Calculated properties

According to r²SCAN+rVV10, BiAl2InSb2 in #115 has an average volume per atom of 31.8 Å³ per atom.
At the Boltzmann equation in PET-MAD, on a structure that the potential relaxed and DFT didn't level, SnBaAg2Te4 in #40 (temperature: 300) shows a direction-averaged lattice thermal conductivity at 300 K from the phonon BTE with a machine-learning interatomic potential of 0.55 W/(m·K), a highest principal lattice thermal conductivity at 300 K from the Peierls–Boltzmann equation with a machine-learned force field of 0.62 W/(m·K), a lattice thermal conductivity along the least conductive direction at 300 K (BTE, machine-learned potential) of 0.43 W/(m·K), a ratio of largest to smallest principal lattice thermal conductivity at 300 K from the phonon Boltzmann equation with a machine-learnt potential of 1.43, an average isotopically pure lattice thermal conductivity at 300 K (BTE, machine-learning potential) of 0.55 W/(m·K) and an average fractional linewidth Γ/ω at T = 300 K from the phonon BTE with an ML potential of 6.34 %.
At the phonons alone in r²SCAN, at 300 K level, ZnAg5Pd6 in #123 (spin-orbit: if heavy) shows a r2SCAN electron-phonon resistivity at 300 K, SOC-corrected where applicable of 2.36 μΩ·cm and an electron mean free path λ at 300 K (r2SCAN, with any SOC correction) of 50.6 nm.
According to r²SCAN, InP2N4 in P-62m (temperature: 300) has a r2SCAN-BTE phonon thermal conductivity at 300 K, maximised over all directions of 34.32 W/(m·K), an average lattice thermal conductivity κ_L at 300 K without isotope scattering (Boltzmann transport equation, r2SCAN) of 27.65 W/(m·K), a 4-phonon to total scattering rate ratio for heat-carrying modes (phonon BTE, r2SCAN, 300 K) of 3.5 %, a MFP below which phonons contribute 50% of κ_lat at 300 K (r²SCAN, BTE) of 379.5 nm, a r2SCAN-BTE κ_l ∥ a at 300 K of 34.32 W/(m·K) and a b-axis lattice thermal conductivity at 300 K from the Boltzmann transport equation with r2SCAN of 34.32 W/(m·K).